DFT results

compound  space group  system  functional  remark  result
tetragonal Rh₆Mg₄InGa  I4/mmm  -  optB88-vdW  -  computed band gap 0.00 eV
pyrite iridium oxide  -  Se_Ir center, on 1 of 16 sublattice sites  DFT-PBEsol  -  substitution energy 1.34 eV
(0001) rhombohedral neodymium oxyfluoride surface  -  film thickness 6.5 Å  DFT-PBEsol  -  electron affinity 3.76 eV
rhombohedral Rh₃Ga₄  R3̄m  neutral V_Rh center (11-fold site), 28-atom supercell, Rh-rich conditions  SevenNet-0 (machine-learned potential)  -  defect formation energy 1.26 eV
(001) monoclinic Sr₃Au₂Sn₂ surface  C2/m  film thickness 22.7 Å  optB88-vdW  -  work function 3.35 eV
trigonal Co₅Pd  P3̄m1  -  DFT-PBEsol  -  net moment 1.45 μB/atom
hexagonal RbMo₃S₃  P6₃/m  Mn_Mo center, with 8.33% manganese  BLYP  doubtful: the moment doesn't fit the electron count, so bands are partly filled on this k-mesh  net spin moment of the cell 1.667 μB; largest spin moment on one atom 1.749 μB
monoclinic Ta₄IrPdNi₂Si₈  Cm  -  DFT-r2SCAN  -  energy of formation -0.36 eV/atom